DFT results

one H2O molecule on free-standing pristine monolayer InSe, at its physisorption site / r²SCAN+rVV10 / longest O-H bond length in the molecule: 0.966 Å / maximum displacement d_max of any atom in the sheet: 0.06 Å / net spin magnetisation: 0.00 μ_B